| Crystal | Symmetry | System | Method | Result | experiment |
|---|---|---|---|---|---|
| Zr3NiO | Cmcm, No. 63 | under biaxial strain of -0.75% in the (010) plane | r²SCAN+rVV10 | volume 15.8 Å³/atom | - |
| K2SO3 | P-3m1, No. 164 | - | DFT-r2SCAN | lattice constant a 5.944 Å; lattice constant c 6.956 Å; density 2.469 g/cm³; mean distance to the nearest neighbour 1.969 Å; mean distance from S to its 3 nearest neighbours 1.530 Å | a = 5.915, c = 6.968 Å |
| BSiPN4 | R3 | - | PBEsol+D3(BJ) | mean electronic relative permittivity 3.788; long-wavelength refractive index (mean over directions) 1.946; birefringence (extraordinary less ordinary index) -0.016 | - |
| SnZnS2 | P-3m1, No. 164 | - | DFT-PBEsol | bulk modulus 72 GPa | - |